[rev-vdW-DF2] antimony substituting for Si at the coincidence-matched interface of Si-terminated CoSi2(111) and two sheets of graphene, 1.10 nm² per solute atom, 3:7 coincidence of surface unit cells, 10.9° in-plane rotation, strain in graphene of 0.1% and 0.1% (remark: not checked against measurements; an idealized interface, with no sites tried inside the graphene): segregation energy from a substitutional site in bulk CoSi2 (negative if bound) (most stable site) = -2.05 eV